Computed values

With r²SCAN, we obtain for rhombohedral Fe1 Ta2 V3 (R-3m, rhombohedral) a magnetic moment of 0.00 μB per atom.